Calculated properties

(101) face of alpha-cristobalite SiO2 with 2.4 O-bound trimethylsilyl groups and 2.4 OH groups per square nanometre, B atom (bonded to 3 H, and to O of the surface) of intact adsorbed BH3, areal coverage of 0.61 per square nanometer | r2SCAN on r2SCAN+rVV10 geometries (remark: one of several forms of this termination; at best metastable, as a reacted form is lower) | ground-state partial charge on B from Bader analysis 1.88 e | final-state partial charge on B from Bader analysis, including the charge of the core hole 0.22 e | core-hole-induced increase in the adsorbate's Bader electron count (overestimates CT) 0.33
adsorbed SiHF3 on the silicon-terminated (210) surface of HfSi (indexed with b < c < a) | detailed balance with unit sticking on optB88-vdW//rev-vdW-DF2 (remark: the same calculation in rev-vdW-DF2 missed its lab check on binding energies; some starts fell apart, so it may be short-lived) | lg(k_des/s⁻¹) at T = 200 °C 6.3 | lg(k_des/s⁻¹) at T = 300 °C 8.1 | lg(k_des/s⁻¹) at T = 400 °C 9.3
rutile SnO2 [P42/mnm], Nb on Sn's site next to Zn on Sn's site, charge +1, spin 1, about C1 symmetry, nucleus: Nb with 6 O at 1.83 to 2.10 Å, part of the defect, 4.89 Å from the atom with the most spin | HSE (remark: transition-metal guests' couplings missed their lab check) | principal component of A(⁹³Nb) with the smallest absolute value -0.09 MHz | ⁹³Nb principal hyperfine coupling constant of intermediate magnitude 0.18 MHz | principal component of A(⁹³Nb) with the largest absolute value -0.25 MHz | core-polarisation (CP) term in the isotropic HFCC of niobium-93 0.05 MHz
a regular Si-N bond near the interface of Si2N2O on Si(001), 2.2 Å into the amorphous Si2N2O from interface 1, total charge 0, reaction: Si-N + H2 → Si-H + H-N | RPBE (remark: one path at one site in one model; the top is that of the reactants' approach, before the bond breaks; not checked against measurements) | saddle-point energy relative to the neutral site and H2 at infinite separation 1.95 eV
gaseous ReBr2, name: rhenium dibromide | binary-encounter-Bethe (BEB) theory on G0W0 levels//ωB97X-D3(BJ) (remark: not checked against measurements) | electron-impact ionization rate constant (Maxwellian EEDF, T_e = 2 eV) 5.9e-16 m³/s | electron-impact ionization rate constant (Maxwellian EEDF, T_e = 3 eV) 4.6e-15 m³/s | electron-impact ionization rate constant (Maxwellian EEDF, T_e = 5 eV) 2.7e-14 m³/s | electron-impact ionization rate constant (Maxwellian EEDF, T_e = 10 eV) 1.2e-13 m³/s
molybdenite (moly disulfide) [#194], complex formed by a vacant S site and interstitial H, 2H polytype, at the measured lattice, charge +1, atom: S with 3 Mo at 2.39 to 2.41 Å, 4.0 Å from the defect | PBEsol ΔSCF on r2SCAN geometries (remark: such values missed their lab check, which had only other elements; less sure, as charge may have moved towards the hole) | binding-energy shift of the S 2p photoemission peak from its position in the defect-free material 0.44 eV
Ga3AlP4 [P-43m], Ta on Al's site, an ordered alloy, with the pure elements as reservoirs | r2SCAN with HSE06 band edges (remark: not checked against measurements) | formation energy with the Fermi level at midgap 2.46 eV | stable charge state q at midgap E_F 0.00 e
clean amorphous Al2O3 surface, etch step *OH + *OH → *O + H2O(g) (H2O forming from OH and a neighbouring OH; once the site has reacted with 2 HCl), before the step the site O has bonds of 0.97 (to H) and 1.85, 1.88 and 2.40 Å (to Al), of which the 0.97 Å one breaks, 1.11 nm² slab cell | r2SCAN+rVV10 (remark: one patch of a glass that a learned potential made; charges from the smooth valence density) | AIM atomic charge of the reacting H at the TS geometry 0.70 e